Simulation summary

HISS gives an O vacancy with added 2 H near the interface of amorphous Al2O3 on amorphous SiO2 (5.2 Å into the amorphous Al2O3 from interface 1) (remark: one site in one model; a nearby site is lower; a lower state of another sort isn't counted; includes a wider rearrangement of the stack; a lower structure may be missing; the passivant doesn't stay bonded at the defect; an unsure charge correction; not checked against measurements) an energy required to remove 2 H as free atoms, with EF at the VBM of amorphous Al2O3 of 11.75 eV. r²SCAN gives an O vacancy decorated with 2 H atoms in the interfacial region of orthorhombic Hf0.5Zr0.5O2(100) on amorphous SiO2 (in o-Hf0.5Zr0.5O2, 5.9 Å away from interface 1) (remark: one site in one model; the passivant doesn't stay bonded at the defect; not checked against measurements) a binding energy (positive if bound) relative to 2 free H atoms (Fermi level at the VBM of orthorhombic Hf0.5Zr0.5O2) of 8.39 eV.